Simulation summary

With DFT-r2SCAN, we obtain for Ca2NiSn8 (space group P4/mmm) a partial DOS of Ca 3d states at EF per eV and Ca atom of 0.22, a partial DOS of Ni 3d states at EF per eV and Ni atom of 0.47, a partial DOS of Sn 5s states at EF per eV and Sn atom of 0.075 and a partial DOS of Sn 5p states at EF per eV and Sn atom of 0.28.